{"formula": "PdGa₅", "sg": "I4/mcm, No. 140", "xc": "r2SCAN", "interband ε2 (0.5 eV)": 60, "interband ε2 (0.75 eV)": 60, "interband ε2 (1 eV)": 61, "interband ε2 (1.25 eV)": 56, "interband ε2 (1.5 eV)": 56, "interband ε2 (2 eV)": 43}
{"formula": "KLi₂Br₃", "sg": "Immm, No. 71", "xc": "r2SCAN + spin-orbit coupling", "valence spin splitting [meV]": 0.00, "valence spin splitting coefficient α [eV Å]": 0.00, "conduction spin splitting [meV]": 0.00, "conduction spin splitting coefficient α [eV Å]": 0.00}
{"formula": "ZrCoRuSi₂", "sg": "I4̄m2, No. 119", "xc": "r2SCAN", "electrons per atom (filled shells, Zr 4d)": 2.9, "band centre from the Fermi level (filled shells, Zr 4d) [eV]": -2.60, "electrons per atom (filled shells, Co 3d)": 8.0, "band centre from the Fermi level (filled shells, Co 3d) [eV]": -1.84, "electrons per atom (filled shells, Ru 4d)": 7.6, "band centre from the Fermi level (filled shells, Ru 4d) [eV]": -3.03}
{"formula": "AgScUSe₄", "sg": "Imma, No. 74", "xc": "r2SCAN+rVV10", "volume [Å³ per atom]": 26.7}